Simulation summary

With r²SCAN, we obtain for PbCd3Se3S [Cm, #8] a formation energy of -0.67 eV/atom.
Calculations on HgB2C8N8 [P-3m1, #164] (+3% biaxial strain in the (0001) plane, other dimensions held) with rVV10 yield a lowest optical phonon at the zone centre (negative if imaginary) of 48.96 cm⁻¹.
With HSE, we obtain for Pt6InAl [P4/mmm] a density of states within about 0.2 eV of the Fermi level of 0.570 states/eV per atom, a shear modulus (Hill average) of 79.60 GPa, a Young's modulus (Hill average) of 214.3 GPa, an elastic constant C11 of 313.4 GPa, an elastic constant C12 of 198.4 GPa and an elastic constant C13 of 186.9 GPa.
With r²SCAN, we obtain for BaZn2Pb3S6 [C2/m, #12] a lowest optical phonon at the zone centre (negative if imaginary) of -66.16 cm⁻¹.
Calculations on Cu2Si [P4/nmm] with r²SCAN+SOC yield a volume of 12.7 Å³/atom.
Calculations on Mg2NiZn3 [R-3m, #166] with TM yield a density of states within about 0.2 eV of the Fermi level of 0.313 states/eV per atom.
With HSE, we obtain for Hf3Te2Se [R32] a calculated band gap of 0.00 eV.
With MS1, we obtain for ordered Ba0.5Sr0.5MgSe0.5S1.5 [Pmm2, #25] a volume of 25.5 Å³/atom.
With r²SCAN, we obtain for BaAl2O4 [Ama2] (+2% biaxial strain in the (001) plane, other dimensions held) an energy relative to the unstrained cell of 8.528 meV/atom and a mean in-plane stress, positive in tension of 4.381 GPa.
With SCAN, we obtain for Al3BP4 [Pmm2, #25] a volume of 18.0 Å³/atom.
With optB88-vdW, we obtain for ordered K1.5Na0.5N2Cl [Cm, #8] a volume of 21.5 Å³/atom.
With r²SCAN, we obtain for Ca2AuP [R3m, #160] a lowest optical phonon at the zone centre (negative if imaginary) of 70.60 cm⁻¹, a lattice thermal conductivity across the c axis at 300 K of 1.800 W/(m K) and a mean lattice thermal conductivity at 300 K with a single isotope of each element of 1.693 W/(m K).
With PBEsol+U, we obtain for ordered PbHf0.5Zr0.5O3 [Imm2, #44] a mean electronic relative permittivity of 5.802 and a long-wavelength refractive index (mean over directions) of 2.409.
With optPBE-vdW, we obtain for Y2Au2Ga [Cmmm] (remark: without LO-TO splitting) a highest zone-center phonon frequency of 164 cm-1.
With r²SCAN+D3(BJ), we obtain for LaCu2Zn2 [I4/mmm] (+1% biaxial strain in the (110) plane) a density of states within about 0.2 eV of the Fermi level of 0.625 states/eV per atom, an energy relative to the unstrained cell of 0.543 meV/atom and a mean in-plane stress, positive in tension of 0.428 GPa.
With GGA-PBEsol, we obtain for ZrTe [P-6m2, #187] (-1.5% uniaxial strain along [11-20]) a density of states within about 0.2 eV of the Fermi level of 0.134 states/eV per atom, an energy relative to the unstrained cell of 1.669 meV/atom and a uniaxial stress, positive in tension of -1.629 GPa.